Al2GaAs3 (aluminum gallium arsenide) (space group #156), (11-20)-oriented surface, 8.0 Å film
functional: GGA-PBE
remark: doubtful: it includes the strain energy of another functional's geometry
surface energy per unit area: 0.65 J/m^2

Cd3S2Se2Zn (space group #8), (010)-oriented surface, 10.3 Å film
functional: Stillinger-Weber (force field)
surface energy per unit area: 0.88 J/m^2

Mn-Co-Ni compound MnCoNi2 (space group #47), (110)-oriented surface, 4.1 Å film
functional: MEAM (force field)
remark: not the ground state
surface energy per unit area: 1.59 J/m^2

anti-CdI2-type dititanium oxide, (10-10)-oriented surface, 7.7 Å film
functional: GGA-PBE
surface energy per unit area: 2.59 J/m^2